Task: estimate the evGW0@PBEsol result for monoclinic PbN3Br in P21/m, #11 (at the lattice parameters of PbN3Cl).
Answer: calculated band gap 4.1 eV

Q: What does HSE06+D3(BJ) give for monoclinic C7H8Se in P21, #4 (at p = 0.5 GPa)?
A: The calculated band gap is 4.1 eV.